| Formula | System | Functional | Remark | Result |
|---|---|---|---|---|
| amorphous In-Ga-Zn-O (In:Ga:Zn = 1:4:1) | O atom (bonded to 2 In, 1 Ga and 1 Zn; 3.89 Å from the defect) at an O vacancy holding one H (charge -1; as H on metal; the missing O was bonded to 3 Ga and 1 Zn; nearest metals Ga at 1.5 Å, Ga at 1.8 Å, Zn at 2.2 Å, Ga at 2.4 Å and Zn at 3.4 Å) | HSE06 on r²SCAN geometries | such values missed their lab check; a learned potential made the glass; it may ionize in a larger cell; metals trap two of the electrons, and in HSE06 such forms are almost never as stable as charge +1 | quadrupole coupling C_Q of ¹⁷O 3.78 MHz |
| amorphous InZnO_x (In/Zn = 1/5) | O atom (bonded to 4 Zn at 1.92 to 2.18 Å), pristine, quenched model 5 | r2SCAN meta-GGA | such values missed their lab check; a learned potential made the glass | quadrupole coupling C_Q of ¹⁷O 5.09 MHz; field-gradient asymmetry η 0.27 |
| amorphous InGaO_x (In/Ga = 1/1) | O atom (neighbours In at 2.05 Å (which has 4 O), In at 2.16 Å (5 O), In at 2.31 Å (6 O), In at 2.35 Å (6 O); 2.18 Å from the defect) at an O vacancy (charge +2; the missing O was bonded to 3 In and 1 Ga; nearest metals In at 2.4 Å, In at 2.4 Å, Ga at 2.5 Å, In at 2.6 Å and Ga at 3.1 Å) | r2SCAN meta-GGA | such values missed their lab check; a learned potential made the glass; includes a lasting rearrangement of the glass | quadrupole coupling C_Q of ¹⁷O 1.66 MHz; field-gradient asymmetry η 0.62 |
| amorphous In-Zn oxide (In:Zn = 1:2) | O atom (bonded to 1 In and 3 Zn; 3.04 Å from the defect) at an O vacancy (charge +2; the missing O was bonded to 1 In and 3 Zn; nearest metals Zn at 1.6 Å, Zn at 2.2 Å, Zn at 2.2 Å, In at 3.2 Å and In at 3.3 Å) | r2SCAN meta-GGA | such values missed their lab check; a learned potential made the glass; includes a lasting rearrangement of the glass | quadrupole coupling C_Q of ¹⁷O -3.71 MHz; field-gradient asymmetry η 0.56 |
| amorphous In-Ga oxide (In:Ga = 1:5) | O atom (bonded to 3 Ga; 3.85 Å from the defect) at interstitial H (charge -1; as a hydroxyl; nearest metals Ga at 2.4 Å, In at 2.6 Å, Ga at 2.6 Å, Ga at 2.9 Å and In at 3.2 Å) | HSE06 on r²SCAN geometries | such values missed their lab check; a learned potential made the glass; metals trap two of the electrons, and in HSE06 such forms are almost never as stable as charge +1; includes a lasting rearrangement of the glass | quadrupole coupling C_Q of ¹⁷O 6.97 MHz |
| amorphous InZnO_x (In/Zn = 1/3) | O atom (neighbours Zn at 1.89 Å (which has 3 O), Zn at 1.95 Å (4 O), Zn at 1.97 Å (5 O), In at 2.14 Å (5 O); 2.17 Å from the defect) at an O vacancy (charge 0; the missing O was bonded to 1 In and 3 Zn; nearest metals In at 1.7 Å, Zn at 1.8 Å, Zn at 2.1 Å, Zn at 2.5 Å and In at 3.3 Å) | LAK on r²SCAN geometries | such values missed their lab check; a learned potential made the glass; it may ionize in a larger cell | quadrupole coupling C_Q of ¹⁷O -1.99 MHz; field-gradient asymmetry η 0.40 |
| amorphous GaZnO_x (Ga/Zn = 1/1) | O atom (bonded to 1 Ga and 2 Zn; 2.79 Å from the defect) at an O vacancy (charge 0; the missing O was bonded to 1 Ga and 2 Zn; nearest metals Zn at 1.4 Å, Ga at 1.7 Å, Zn at 1.9 Å, Ga at 3.1 Å and Ga at 3.4 Å) | LAK on r²SCAN geometries | such values missed their lab check; a learned potential made the glass | quadrupole coupling C_Q of ¹⁷O 3.89 MHz |
| amorphous In-Zn oxide (In:Zn = 2:1) | O atom (bonded to 3 In; 2.65 Å from the defect) at an O vacancy holding one H (charge +1; as H on metal; the missing O was bonded to 4 In; nearest metals In at 1.9 Å, In at 2.4 Å, In at 2.4 Å, In at 2.8 Å and Zn at 3.5 Å) | r2SCAN meta-GGA | such values missed their lab check; a learned potential made the glass | quadrupole coupling C_Q of ¹⁷O 4.36 MHz; field-gradient asymmetry η 0.87 |
| amorphous In-Ga-Zn oxide (In:Ga:Zn = 5:1:3) | O atom (bonded to 1 Ga and 2 Zn at 1.82 to 2.10 Å), defect-free, quenched sample 5 | HSE06 on r²SCAN geometries | such values missed their lab check; a learned potential made the glass | quadrupole coupling C_Q of ¹⁷O 2.36 MHz |
| amorphous In-Ga-Zn-O (In:Ga:Zn = 3:1:2) | O atom (bonded to 3 In and 1 Zn; 3.24 Å from the defect) at interstitial H (charge +1; as a hydroxyl; nearest metals In at 2.4 Å, In at 2.4 Å, Ga at 2.4 Å, Zn at 2.6 Å and Zn at 3.2 Å) | r2SCAN meta-GGA | such values missed their lab check; a learned potential made the glass | quadrupole coupling C_Q of ¹⁷O -1.55 MHz; field-gradient asymmetry η 0.33 |
| amorphous In2O3 | O atom (bonded to 4 In; 3.41 Å from the defect) at an O vacancy (charge +2; the missing O was bonded to 3 In; nearest metals In at 2.2 Å, In at 2.4 Å, In at 2.6 Å, In at 3.0 Å and In at 3.4 Å) | LAK on r²SCAN geometries | such values missed their lab check; a learned potential made the glass | quadrupole coupling C_Q of ¹⁷O -2.42 MHz |
| amorphous Ga-Zn oxide (Ga:Zn = 1:5) | O atom (bonded to 2 Ga and 2 Zn; to 2 Ga and 1 Zn without the defect; 3.09 Å from the defect) at an O vacancy holding one H (charge -1; as H on metal; the missing O was bonded to 4 Zn; nearest metals Zn at 1.6 Å, Zn at 1.8 Å, Zn at 1.8 Å, Zn at 2.5 Å and Zn at 3.4 Å) | HSE06 on r²SCAN geometries | such values missed their lab check; a learned potential made the glass; metals trap two of the electrons, and in HSE06 such forms are almost never as stable as charge +1 | quadrupole coupling C_Q of ¹⁷O 3.84 MHz |
| amorphous In-Ga-Zn-O (In:Ga:Zn = 1:2:1) | O atom (bonded to 1 In, 1 Ga and 1 Zn; 3.75 Å from the defect) at interstitial H (charge +1; as a hydroxyl; nearest metals Zn at 2.3 Å, In at 2.4 Å, Ga at 2.6 Å, In at 2.6 Å and Ga at 2.8 Å) | r2SCAN meta-GGA | such values missed their lab check; a learned potential made the glass | quadrupole coupling C_Q of ¹⁷O 5.44 MHz; field-gradient asymmetry η 0.21 |
| amorphous In-Ga-Zn-O (In:Ga:Zn = 3:1:1) | O atom (bonded to 3 In and 1 Ga; to 2 In and 1 Ga without the defect; 2.31 Å from the defect) at an O vacancy (charge +2; the missing O was bonded to 2 In and 1 Ga; nearest metals Ga at 1.8 Å, In at 2.0 Å, In at 2.5 Å, In at 3.4 Å and Zn at 3.5 Å) | HSE06 on r²SCAN geometries | such values missed their lab check; a learned potential made the glass; includes a lasting rearrangement of the glass | quadrupole coupling C_Q of ¹⁷O 1.90 MHz |
| amorphous In-Ga-Zn-O (In:Ga:Zn = 1:3:6) | O atom (bonded to 4 Zn; 3.19 Å from the defect) at an O vacancy holding one H (charge +1; as H on metal; the missing O was bonded to 1 Ga and 3 Zn; nearest metals Zn at 1.7 Å, Zn at 2.1 Å, Ga at 2.7 Å, Zn at 2.7 Å and Ga at 3.5 Å) | r2SCAN meta-GGA | such values missed their lab check; a learned potential made the glass | quadrupole coupling C_Q of ¹⁷O 1.62 MHz; field-gradient asymmetry η 0.78 |
| amorphous In-Ga-Zn-O (In:Ga:Zn = 5:1:6) | O atom (neighbours Zn at 1.86 Å (which has 3 O), In at 2.07 Å (4 O), In at 2.11 Å (5 O); 2.5 Å from the defect) at an O vacancy holding one H (charge +1; as H on metal; the missing O was bonded to 3 In and 1 Ga; nearest metals Ga at 1.7 Å, In at 2.4 Å, In at 2.4 Å, In at 2.8 Å and Zn at 3.5 Å) | r2SCAN meta-GGA | such values missed their lab check; a learned potential made the glass | quadrupole coupling C_Q of ¹⁷O 4.31 MHz; field-gradient asymmetry η 0.15 |